We ran AM05 on Sn₂Cu₃Ni₃ (Pm) (+4.5% shear strain between [010] and [001]) and found that its electronic DOS in a window of about ±0.2 eV centered on the Fermi energy is 0.480 states/eV per atom.